DFT results

Formula; System; Method; Remark; Formation enthalpy [eV per atom]
AlB3N4; sheet; rVV10; doubtful: it includes the strain energy of another functional's geometry; -0.9